DFT results

Formula, Space group, System, Functional, Result
MoPt2-type VPt2, Immm, -, r²SCAN, largest atom-resolved magnetic moment 1.10 Bohr magnetons; magnetization 0.00 T; modulus of the electron spin polarization P(EF) 0.00 %; energy of the lowest non-ferromagnetic order relative to the ferromagnetic state -49 meV per magnetic atom
ordered Mg0.2Cd0.8O, No. 87, (310) facet, r²SCAN, surface formation energy 0.79 J/m^2